First-principles data

Formula, Functional, Remark, Result
elementary step CH2CHCH* + O* → CH2CCH* + OH* on Cu(111), harmonic transition-state theory on optB88-vdW//rev-vdW-DF2, the same calculation in rev-vdW-DF2 missed its lab check on barriers, "log₁₀(k1/s⁻¹), forward step, per site with θ = 1 for each adsorbed reactant, T = 200 °C 3.3; log₁₀(k1/s⁻¹), forward step, per site with θ = 1 for each adsorbed reactant, T = 300 °C 5.1; log₁₀(k1/s⁻¹), forward step, per site with θ = 1 for each adsorbed reactant, T = 400 °C 6.4; base-10 logarithm of the per-site reverse rate constant in s⁻¹ at 300 °C and unit coverages 2.3"
surface reaction CH2CNHCH_ads → CH2CNHC_ads + H_ads on single-crystal Co(0001), harmonic transition-state theory on RPBE//rev-vdW-DF2, -, log10 k_fwd (s⁻¹) at 200 °C 6.7; log10 k_fwd (s⁻¹) at 300 °C 7.9; log10 k_fwd (s⁻¹) at 400 °C 8.6; base-10 logarithm of the per-site reverse rate constant in s⁻¹ at 300 °C and unit coverages 7.9
reaction Ni(CH2CHCH2)(Cp)* → Ni(CH2CHCH2)* + (Cp)* on Si-terminated NiSi2(111), harmonic transition-state theory on RPBE//rev-vdW-DF2, DFT didn't follow the whole path, log10 k_fwd (s⁻¹) at 200 °C 8.4; log10 k_fwd (s⁻¹) at 300 °C 9.2; log10 k_fwd (s⁻¹) at 400 °C 9.8; base-10 logarithm of the per-site reverse rate constant in s⁻¹ at 300 °C and unit coverages -1.8; log10 of the reaction probability per incident gas molecule at 300 °C -5.6
reaction Hf(N(CH3)2)4* → Hf(CH3NCH2)(N(CH3)2)3* + H* on Hf/N-terminated HfN(100), harmonic transition-state theory on optB88-vdW//rev-vdW-DF2, "the same calculation in rev-vdW-DF2 missed its lab check on barriers; the program warned about an electronic state; the barrier may be too low, as DFT didn't follow the whole path", log10 k_fwd (s⁻¹) at 200 °C 9.3; log10 k_fwd (s⁻¹) at 300 °C 9.8; log10 k_fwd (s⁻¹) at 400 °C 10.2; base-10 logarithm of the per-site reverse rate constant in s⁻¹ at 300 °C and unit coverages 1.9; log10 of the reaction probability per incident gas molecule at 300 °C 0.0